amorphous In-Ga oxide (In:Ga = 3:1), O atom (bonded to 4 In; 2.91 Å from the defect) at an O vacancy holding one H (charge +1; as H on metal; the missing O was bonded to 2 In and 2 Ga; nearest metals Ga at 2.0 Å, In at 2.1 Å, Ga at 2.3 Å, In at 2.7 Å and Ga at 3.3 Å) by r²SCAN (remark: such values missed their lab check; a learned potential made the glass; the sign means little, as η is near 1) → ¹⁷O quadrupole coupling C_Q (eQV_zz/h) 1.14 MHz, EFG tensor asymmetry 0.96
an O vacancy near the interface of amorphous SiO2 on amorphous InGaZnO4 (model 2), 2.3 Å into the amorphous InGaZnO4 from interface 1, total charge +2, reaction: H in the O vacancy + H on a nearby anion → the vacancy + H2 by r2SCAN + harmonic transition-state theory (remark: one path at one site in one model; an end point may not be fully relaxed; may include a change elsewhere in the stack; the reactants have a lower arrangement; only H's modes are counted, with one too many at the saddle; no tunnelling; not checked against measurements) → H/D KIE for the forward step at 125 °C 1.6, H/D KIE for the forward step at 400 °C 1.2
tetragonal (P42/nmc) ZrO2 doped with Sn on 6.25% of the cation sites, plus uncompensated vacancies on 1.56% of the O sites, stress-free, one quasi-random Zr30Sn2O63 cell by HSE06 (remark: not checked against measurements; the tetragonal cell is distorted, and is tetragonal only on average) → calculated band gap Eg (counting any defect levels) 3.8 eV
a-Si3N4 surface bearing 4.3 NH2 groups and 4.3 NH groups per nm², reaction N-H* + Ru(EtCp)2 → N-Ru(EtCp)* + EtCpH (Ru(EtCp)2 = bis(ethylcyclopentadienyl)ruthenium) at a full inhibitor layer of HCOOH (bound by HCOOH + NH2* → CHO2* + NH3; 4.3 per nm²), 1.16 nm² cell by HSE06-D3(BJ)//r2SCAN+rVV10 (remark: not checked against measurements; its edge-sharing tetrahedra may be unusually reactive; one patch of a glass that a learned potential made; the slab has a lower form) → TS energy relative to separated reactants 2.09 eV, activation barrier from the adsorbed state 3.26 eV, inhibitor-induced shift in transition-state energy (inhibited minus uninhibited surface, each at its best site) 0.41 eV, reaction energy before product desorption, relative to the separated reactants 0.99 eV, reaction energy to the fully separated products, referenced to the separated reactants 2.24 eV
Zn-Zr codoped zincblende AlN with 16.7% and 16.7% of the cations replaced, respectively, stress-free, one quasi-random Al32Zn8Zr8N48 cell by r2SCAN+rVV10 → effective coordination number around N 3.8, average bond length of N 1.939 angstrom
InP (F-43m) with S on 3.7% of the P sites (7.3×10²⁰ cm⁻³), periodic array of neutral dopants, at the undoped r2SCAN+rVV10 lattice, no spin-orbit coupling by r²SCAN (remark: not checked against measurements) → change in VBM energy due to doping, with the host atom cores as reference -0.066 eV, retained spectral weight at the valence band maximum (VBM) 97 %, S contribution to the valence band maximum 1.1 %, doping-induced conduction band edge shift (aligned at the host cores) -0.146 eV, unfolded spectral weight of the conduction band minimum 92 %, atom-projected weight of S at the conduction band edge EC 3.0 %
elementary step CCHCHCCHO* + * → CHCCHCHC* + O* on Rh(211) by RPBE//rev-vdW-DF2 → energy barrier for the surface reaction from the adsorbed initial state 1.09 eV
He–Ni pair (neutral atoms, isolated), lowest electronic state found, relative to the separate atoms by scalar-relativistic MP2 (remark: not checked against measurements; less sure, as one determinant describes the pair poorly) → interaction potential at an internuclear distance of 1.2 Å 2.841 eV, interaction potential at an internuclear distance of 1.3 Å 1.804 eV, interaction potential at an internuclear distance of 1.8 Å 0.332 eV, interaction potential at an internuclear distance of 2 Å 0.223 eV, interaction potential at an internuclear distance of 2.2 Å 0.141 eV
gas-phase reaction Mn(MeCp)(CO)3 → Mn(MeCp)(CO)2 + CO by a collision-limit estimate on PBE0-D3(BJ) (remark: not checked against measurements; a ground state's spin is unsure) → upper-limit estimate of log10(k∞ / s⁻¹) at T = 200 °C -3.2, upper-limit estimate of log10(k∞ / s⁻¹) at T = 300 °C 0.7, upper-limit estimate of log10(k∞ / s⁻¹) at T = 400 °C 3.4
SiH2Br adsorbed on the (131) surface of C54-phase TiSi2 with mixed Si/Ti termination (lattice parameters a < b < c) by r2SCAN+rVV10//rev-vdW-DF2 (remark: the same calculation in rev-vdW-DF2 missed its lab check) → E_form (ref. SiH4(g), HBr(g), H2(g)) -2.51 eV
indium zinc oxide (amorphous, 1 In per 1 Zn), In atom (with a share of the trapped electrons; neighbours O at 2.04, 2.15, 2.29 and 2.29 Å; nearest metal Zn at 2.96 Å; 1.92 Å from the defect) at an O vacancy (charge 0; the missing O was bonded to 4 In; nearest metals In at 1.9 Å, In at 2.1 Å, In at 2.2 Å, In at 2.4 Å and Zn at 3.5 Å) by HSE06 ΔSCF on r2SCAN geometries (remark: not checked against measurements; a learned potential made the glass; it may ionize in a larger cell) → In 3d BE shift vs. mean In BE of the defect-free film -0.78 eV
CH2CHCHCH2 on Ru(10-15), 1.35 nm² cell by optB88-vdW//rev-vdW-DF2 → coverage-averaged adsorption energy at 0.7/nm², per adsorbate, negative when stable -3.05 eV, coverage-averaged adsorption energy at 1.5/nm², per adsorbate, negative when stable -2.88 eV, coverage-averaged adsorption energy at 2.2/nm², per adsorbate, negative when stable -2.59 eV, coverage-averaged adsorption energy at 3.0/nm², per adsorbate, negative when stable -2.31 eV, coverage-averaged adsorption energy at 3.7/nm², per adsorbate, negative when stable -2.08 eV, coverage-averaged adsorption energy at 4.4/nm², per adsorbate, negative when stable -1.66 eV